Calculated properties

According to DFT-r2SCAN, amorphous quaternary Ga-Sn-Zn-O oxide, Ga:Sn:Zn = 1:2:4 by atom count (remark: a learned potential made the glass; not checked against measurements) has a mean m$_{e}$* of 0.243 mₑ and an optical dielectric constant of 4.08.